InAlO3 (P63/mmc), neutral F interstitial, 30-atom cell, from the pure elements by DFT-PBE → formation enthalpy -0.26 eV
CaMgAsBr (Pmm2), neutral As vacancy, 32-atom cell, from the pure elements by PET-OMat-S (machine-learned potential) → formation enthalpy 2.76 eV
Mo1 S3 Se1 W1 (No. 160), neutral W-on-Se antisite, 24-atom host supercell, chemical potentials taken from the elemental phases by DFT-PBEsol (remark: doubtful: it includes the strain energy of another functional's geometry) → formation enthalpy 5.85 eV
As3 Ga2 In3 Sb2 (No. 8), neutral Sb vacancy defect (next to 4 In), 30-atom host supercell, chemical potentials taken from the elemental phases by SevenNet-l3i5 (machine-learned potential) → formation enthalpy 1.14 eV
moissanite-6H (SiC), neutral C vacancy defect (site 1 of 3), 48-atom host supercell, C-rich regime by PET-OMAD-S (machine-learned potential) → formation enthalpy 3.36 eV
Al2 As1 Ga1 P2 (No. 156), neutral Cu interstitial, 24-atom host supercell, chemical potentials taken from the elemental phases by DFT-PBEsol → formation enthalpy 1.57 eV
Ga5AlSb6 (P2), neutral Sb-on-Ga antisite (site 1 of 3), 24-atom cell, from the pure elements by DFT-PBE (remark: doubtful: it relaxed to a cell whose proportions differ from the given one's by over 8%) → formation enthalpy 1.59 eV
Al3 Cu1 (No. 12), neutral Cu vacancy defect, 48-atom host supercell, Cu-rich regime by DFT (LDA) (remark: doubtful: it includes the strain energy of another functional's geometry) → formation enthalpy 0.92 eV
Ir1 O2 (No. 136), neutral Ir vacancy defect, 24-atom host supercell, Ir-rich regime by DFT (r2SCAN) (remark: doubtful: it includes the strain energy of another functional's geometry) → formation enthalpy 3.79 eV
ilmenite-type ZnTiO3, neutral O vacancy defect, 40-atom host supercell, chemical potentials taken from the elemental phases by DFT (r2SCAN) → formation enthalpy 5.42 eV
C1 N1 Ta1 W1 (No. 25), neutral Ta vacancy defect, 32-atom host supercell, chemical potentials taken from the elemental phases by rSCAN (remark: doubtful: it includes the strain energy of another functional's geometry) → formation enthalpy 5.95 eV
CoNiSi4 (P-1), neutral Si vacancy (site 2 of 4), 36-atom cell, from the pure elements by DFT-PBEsol → formation enthalpy 2.44 eV
Al1 As6 Ga5 (No. 156), neutral interstitial Al, 36-atom host supercell, chemical potentials taken from the elemental phases by revPBE+D3 (remark: doubtful: it includes the strain energy of another functional's geometry) → formation enthalpy 2.31 eV
Ba2 O6 Sn1 Zr1 (No. 123), neutral O vacancy defect (next to 2 Zr), 30-atom host supercell, chemical potentials taken from the elemental phases by DFT-PBE → formation enthalpy 6.54 eV
ordered Ga0.5Al0.5N (No. 156), neutral N-on-Al antisite, 36-atom host supercell, chemical potentials taken from the elemental phases by PET-OMat-S (machine-learned potential) → formation enthalpy 8.85 eV
TaNb2N3 (P-6m2), neutral Ta-on-Nb antisite, 24-atom cell, from the pure elements by DFT-PBEsol → formation enthalpy 0.03 eV